DFT results

With DFT-r2SCAN, we obtain for Al₆Ge₂Ru (P6̄2m, #189) a bulk elastic modulus of 96 GPa.

With DFT-r2SCAN, we obtain for CaPtSn3 (I4mm) a bulk elastic modulus of 71 GPa.

Calculations on PtY₃Zn₃ (Imm2, #44) with DFT-r2SCAN yield a bulk elastic modulus of 72 GPa.

With r2SCAN+U, we obtain for Mn2Si4O11 (P-1) a bulk elastic modulus of 87 GPa.

Calculations on ScMg2Cu (Cmcm) with DFT-r2SCAN yield a bulk elastic modulus of 60 GPa.

Calculations on MgSi₃Sr₂Zn₄ (P4̄m2, #115) with DFT-r2SCAN yield a bulk elastic modulus of 65 GPa.

With DFT-r2SCAN, we obtain for Mn₂SiW (P4/mmm, #123) a bulk elastic modulus of 292 GPa.

With r2SCAN+rVV10, we obtain for CuS2F (C2221) a bulk elastic modulus of 49 GPa.

Calculations on CrHfP (Pnma, #62) with DFT-r2SCAN yield a bulk elastic modulus of 158 GPa.

Calculations on HoKO₈W₂ (C2/c, #15) with DFT-r2SCAN yield a bulk elastic modulus of 106 GPa.

Calculations on GePSc₄Se₂ (P2/m, #10) with DFT-r2SCAN yield a bulk elastic modulus of 88 GPa.

With r2SCAN+rVV10, we obtain for ScIn2Se4 (R-3m) a bulk elastic modulus of 35 GPa.

With r2SCAN+U, we obtain for CaO₆V₂Y (P2₁, #4) a bulk elastic modulus of 187 GPa.

Calculations on Ba₃CoN₃ (P6₃/m, #176) with DFT-r2SCAN yield a bulk elastic modulus of 35 GPa.

With DFT-r2SCAN, we obtain for Cu₄Mg₃Sc (P4/mmm, #123) a bulk elastic modulus of 80 GPa.

Calculations on RuSi64 (P-43m) with DFT-r2SCAN yield a bulk elastic modulus of 98 GPa.